DFT results

| compound | symmetry | system | theory | remark | volume [Å³/atom] |
|---|---|---|---|---|---|
| In5NP3As | Cm, No. 8 | - | GFN1-xTB (tight binding) | - | 25 |
| B2NAs | Pm, No. 6 | - | GFN1-xTB (tight binding) | - | 10 |
| ordered Sn0.2Ge0.1Si0.7 | R3m, No. 160 | -1.5% biaxial strain in the (0001) plane | rev-vdW-DF2 | - | 23 |
| TaMoCo6 | P-6m2, No. 187 | - | EAM (force field) | - | 12 |
| Sr3Ru2O5Br2 | I4/mmm, No. 139 | - | PBEsol | - | 17 |
| LiGaSTe | Pm | - | PET-OMat-S (machine-learned potential) | doubtful: the cell's symmetry or starting geometry may have kept it from a lower structure | 26 |
| Ta2Nb2CN3 | I4/mmm, No. 139 | +1.5% biaxial strain in the (001) plane | PET-OMAD-S (machine-learned potential) | - | 11 |
| Au2In | P6_3/mmc, No. 194 | at 10 GPa | PBE | - | 18 |